{"compound": "Cu14ZnGa", "space_group": "Amm2", "method": "r²SCAN", "mean Bader basin volume (Cu) [Å³]": 11.7, "mean Bader basin volume (Zn) [Å³]": 11.7, "mean Bader basin volume (Ga) [Å³]": 12.7}
{"compound": "NaBiTe₂", "space_group": "R3̄m, rhombohedral", "method": "r2SCAN+rVV10", "mean Bader basin volume (Na) [Å³]": 10.3, "mean Bader basin volume (Bi) [Å³]": 26.2, "mean Bader basin volume (Te) [Å³]": 46.3}
{"compound": "Ba₄Zr₃TiO₁₂", "space_group": "P4/mmm, tetragonal", "method": "r²SCAN", "mean Bader basin volume (Ba) [Å³]": 22.0, "mean Bader basin volume (Zr) [Å³]": 9.8, "mean Bader basin volume (Ti) [Å³]": 7.2, "mean Bader basin volume (O) [Å³]": 13.6}
{"compound": "YZrNi₁₀", "space_group": "Pmmm, orthorhombic", "method": "r²SCAN", "mean Bader basin volume (Y) [Å³]": 14.0, "mean Bader basin volume (Zr) [Å³]": 13.6, "mean Bader basin volume (Ni) [Å³]": 12.7}
{"compound": "Tl₂AgNbS₄", "space_group": "Fddd, orthorhombic", "method": "r2SCAN+rVV10", "mean Bader basin volume (Tl) [Å³]": 30.8, "mean Bader basin volume (Ag) [Å³]": 21.0, "mean Bader basin volume (Nb) [Å³]": 13.4, "mean Bader basin volume (S) [Å³]": 29.1}
{"compound": "fluorite-type RaF₂", "method": "r²SCAN", "mean Bader basin volume (Ra) [Å³]": 28.3, "mean Bader basin volume (F) [Å³]": 17.1}
{"compound": "K₂PuSnTe₄", "space_group": "P2/m, monoclinic", "method": "r2SCAN+rVV10", "mean Bader basin volume (K) [Å³]": 22.7, "mean Bader basin volume (Pu) [Å³]": 23.2, "mean Bader basin volume (Sn) [Å³]": 24.2, "mean Bader basin volume (Te) [Å³]": 48.5}
{"compound": "Y₄Ru₃Rh", "space_group": "P4/mmm, tetragonal", "method": "r²SCAN", "mean Bader basin volume (Y) [Å³]": 14.3, "mean Bader basin volume (Ru) [Å³]": 24.9, "mean Bader basin volume (Rh) [Å³]": 24.7}
{"compound": "LaY₄Cu₅", "space_group": "P4/mmm, tetragonal", "method": "r²SCAN", "mean Bader basin volume (La) [Å³]": 24.0, "mean Bader basin volume (Y) [Å³]": 16.7, "mean Bader basin volume (Cu) [Å³]": 24.6}
{"compound": "Y2Pt3ZnGe4", "space_group": "P-4m2", "method": "r²SCAN", "mean Bader basin volume (Y) [Å³]": 15.7, "mean Bader basin volume (Pt) [Å³]": 23.9, "mean Bader basin volume (Zn) [Å³]": 13.8, "mean Bader basin volume (Ge) [Å³]": 16.6}
{"compound": "Pd2AlSn4", "space_group": "R-3m", "method": "r²SCAN", "mean Bader basin volume (Pd) [Å³]": 21.9, "mean Bader basin volume (Al) [Å³]": 11.8, "mean Bader basin volume (Sn) [Å³]": 24.6}
{"compound": "Y₃AgGa₃", "space_group": "C2/m, monoclinic", "method": "r²SCAN", "mean Bader basin volume (Y) [Å³]": 17.5, "mean Bader basin volume (Ag) [Å³]": 24.6, "mean Bader basin volume (Ga) [Å³]": 27.1}
{"compound": "Ca2FeAlPO3", "space_group": "P4/nmm", "method": "r²SCAN", "mean Bader basin volume (Ca) [Å³]": 11.7, "mean Bader basin volume (Fe) [Å³]": 11.4, "mean Bader basin volume (Al) [Å³]": 3.4, "mean Bader basin volume (P) [Å³]": 22.2, "mean Bader basin volume (O) [Å³]": 14.0}
{"compound": "Tl₄Ce₃InSe₈", "space_group": "R3̄m, rhombohedral", "method": "r2SCAN+rVV10", "mean Bader basin volume (Tl) [Å³]": 31.4, "mean Bader basin volume (Ce) [Å³]": 21.2, "mean Bader basin volume (In) [Å³]": 18.5, "mean Bader basin volume (Se) [Å³]": 34.0}
{"compound": "LaZnFeSnO₆", "space_group": "Pc, monoclinic", "method": "r2SCAN+U", "mean Bader basin volume (La) [Å³]": 17.2, "mean Bader basin volume (Zn) [Å³]": 11.0, "mean Bader basin volume (Fe) [Å³]": 7.9, "mean Bader basin volume (Sn) [Å³]": 9.9, "mean Bader basin volume (O) [Å³]": 12.9}
{"compound": "CeNiGe₂", "space_group": "Cmcm, orthorhombic", "method": "r²SCAN", "mean Bader basin volume (Ce) [Å³]": 20.7, "mean Bader basin volume (Ni) [Å³]": 14.2, "mean Bader basin volume (Ge) [Å³]": 19.9}